DFT results

- amorphous In-Ga oxide (In:Ga = 1:5), Ga atom (bonded to 4 O; 3.73 Å from the defect) at interstitial H (charge +1; as a hydroxyl; nearest metals Ga at 2.4 Å, Ga at 2.5 Å, Ga at 2.7 Å, Ga at 2.7 Å and In at 3.5 Å): DFT (r2SCAN) (remark: such values missed their lab check; a learned potential made the glass; includes a lasting rearrangement of the glass; the sign means little, as η is near 1) quadrupole coupling C_Q of ⁷¹Ga -15.8 MHz, field-gradient asymmetry η 0.99
- amorphous oxide of Ga and Zn in the atomic ratio 1:1, Ga atom (bonded to 5 O; 3.60 Å from the defect) at an O vacancy holding one H (charge -1; as H on metal; the missing O was bonded to 2 Ga and 2 Zn; nearest metals Ga at 1.7 Å, Zn at 2.1 Å, Ga at 2.3 Å, Zn at 2.4 Å and Zn at 2.8 Å): HSE06 on r2SCAN geometries (remark: such values missed their lab check; a learned potential made the glass; it may ionize in a larger cell; metals trap two of the electrons) quadrupole coupling C_Q of ⁷¹Ga -16.2 MHz
- amorphous oxide of Ga and Zn in the atomic ratio 5:1, Ga atom (bonded to 4 O and 1 H; to 4 O without the defect; 1.76 Å from the defect) at an O vacancy with one H 2.2 Å away (charge -1; as H on metal; the missing O was bonded to 2 Ga and 1 Zn; the metals nearest to the vacant site are Ga at 1.4 Å, Ga at 1.6 Å, Zn at 2.4 Å, Ga at 2.7 Å and Zn at 3.1 Å): DFT (r2SCAN) (remark: such values missed their lab check; a learned potential made the glass; metals trap two of the electrons) quadrupole coupling C_Q of ⁷¹Ga 24.4 MHz, field-gradient asymmetry η 0.07
- amorphous oxide of Ga and Zn in the atomic ratio 2:1, Ga atom (bonded to 4 O; 3.28 Å from the defect) at interstitial H (charge -1; as H on metal; nearest metals Ga at 1.6 Å, Ga at 3.3 Å, Ga at 3.4 Å, Ga at 3.5 Å and Ga at 3.5 Å): LAK on r2SCAN geometries (remark: such values missed their lab check; a learned potential made the glass; usually not the lowest form at this charge) quadrupole coupling C_Q of ⁷¹Ga 19.3 MHz
- amorphous In-Ga-Zn-O (In:Ga:Zn = 1:4:1), Ga atom (bonded to 4 O; 3.30 Å from the defect) at interstitial H (charge +1; as a hydroxyl; nearest metals Ga at 2.4 Å, Ga at 2.4 Å, Ga at 2.8 Å, Zn at 2.9 Å and Ga at 3.0 Å): DFT (r2SCAN) (remark: such values missed their lab check; a learned potential made the glass) quadrupole coupling C_Q of ⁷¹Ga -17.3 MHz, field-gradient asymmetry η 0.85
- amorphous In-Ga-Zn oxide (In:Ga:Zn = 2:3:1), Ga atom (bonded to 5 O at 1.89 to 2.13 Å), defect-free, quenched sample 4: r2SCAN with semicore states (remark: such values missed their lab check; a learned potential made the glass) quadrupole coupling C_Q of ⁷¹Ga -11.8 MHz
- am-Ga2O3, Ga atom (bonded to 4 O; 3.59 Å from the defect) at an O vacancy with one H 2.5 Å away (charge -1; as H on metal; the missing O was bonded to 3 Ga; the metals nearest to the vacant site are Ga at 1.1 Å, Ga at 1.6 Å, Ga at 2.5 Å, Ga at 3.1 Å and Ga at 3.4 Å): LAK on r2SCAN geometries (remark: such values missed their lab check; a learned potential made the glass; metals trap two of the electrons) quadrupole coupling C_Q of ⁷¹Ga 16.4 MHz
- amorphous In-Ga oxide (In:Ga = 1:2), Ga atom (bonded to 5 O at 1.89 to 2.13 Å), defect-free, quenched sample 5: r2SCAN with semicore states (remark: such values missed their lab check; a learned potential made the glass) quadrupole coupling C_Q of ⁷¹Ga -14.5 MHz
- amorphous In-Ga-Zn-O (In:Ga:Zn = 3:2:1), Ga atom (bonded to 5 O; 3.84 Å from the defect) at an O vacancy holding two H (charge 0; as two H on metals; the missing O was bonded to 2 In, 1 Ga and 1 Zn; nearest metals Zn at 1.7 Å, Ga at 2.0 Å, In at 2.8 Å, In at 2.8 Å and In at 3.2 Å): LAK on r2SCAN geometries (remark: such values missed their lab check; a learned potential made the glass; includes a lasting rearrangement of the glass; the sign means little, as η is near 1) quadrupole coupling C_Q of ⁷¹Ga -19.6 MHz